Calculated properties

A Zn atom (bonded to 4 O; 3.79 Å from the defect) at interstitial H (charge +1; as a hydroxyl; nearest metals Zn at 2.2 Å, Ga at 2.4 Å, Zn at 2.6 Å, Zn at 2.7 Å and In at 2.7 Å) in amorphous InGaZnO4 (cooled at 270 K/ps) was studied in HSE06 on r2SCAN geometries (remark: such values missed their lab check; a learned potential made the glass), where its electric quadrupole interaction constant C_Q(⁶⁷Zn) equals 21.8 MHz.